First-principles data

monolayer NbOCl2 in the NbOI2 structure, at -2% strain along the halogen-bridged axis with the other axis held, in a form with no polar shift, on the polar form's lattice
functional: LDA
remark: not checked against measurements
E_tot − E_tot(polar): 4.04 meV per 8-atom cell